First-principles data

Task: estimate the DFT-r2SCAN result for La3Gd5O12 (space group I212121, #24).
Answer: highest lattice vibrational frequency 565 cm-1, ωLO,max at Γ 561 cm-1, arithmetic mean of the phonon frequencies 273 cm-1, Debye temperature from the mean lattice vibrational frequency 523 K, max. phononic bandgap width 38 cm-1 and ZPVE 50.7 meV atom⁻¹

Task: estimate the r2SCAN + spin-orbit coupling result for conduction-band electrons in silicon(IV) oxide (space group Ibam, #72).
Answer: maximum power factor per unit relaxation time (PF/τ) at 300 K 3.0 ×10¹⁰ W/(m K² s), maximum power factor per unit relaxation time (PF/τ) at 600 K 8.4 ×10¹⁰ W/(m K² s) and maximum power factor per unit relaxation time (PF/τ) at 900 K 15 ×10¹⁰ W/(m K² s)